Simulation summary

atomic H on CH-precovered Ru(0001) (13.8 CH/nm²), 1.02 nm² cell
functional: RPBE//rev-vdW-DF2
remark: the same calculation in rev-vdW-DF2 missed its lab check on clean surfaces
reaction energy of formation from gaseous H₂: 0.11 eV
adsorption energy relative to that on the clean surface (positive = destabilized): 0.58 eV

CCC(C)O(ads) on Mo(321)
functional: optB88-vdW//rev-vdW-DF2
remark: the same calculation in rev-vdW-DF2 missed its lab check
formation energy (gas-phase references: CH₄, H₂O, H₂): 3.74 eV

N on O's site in amorphous InGaZnO4 (cooled at 270 K/ps), at an O site originally bonded to Zn at 1.93 Å, In at 2.06 Å, In at 2.13 Å, Fermi level at the conduction band minimum, against ½N2 and ½O2
functional: HSE06 (relaxed in HSE06)
remark: a learned potential made the glass; not checked against measurements, and a related check on crystals missed; one site in one model; includes a lasting rearrangement of the glass
formation energy of the defect in the +1 charge state: 5.61 eV

CCHC adsorbed on Rh(111) precovered with 4.0 I per nm², 1.01 nm² cell
functional: r²SCAN+rVV10//rev-vdW-DF2
remark: the same calculation in rev-vdW-DF2 missed its lab check on clean surfaces; the slab's lower magnetic state isn't used
energy of formation from CH₄(g) and H₂(g): 4.75 eV
adsorption energy relative to that on the clean surface (positive = destabilized): 0.61 eV

Ir(cyclo[CCH2CH2CHCHCH2CH2CH])(EtCp) adsorbed on Ir(211)
functional: r²SCAN+rVV10//rev-vdW-DF2
remark: the same calculation in rev-vdW-DF2 missed its lab check
formation energy relative to Ir(s), CH₄(g) and H₂(g): 11.32 eV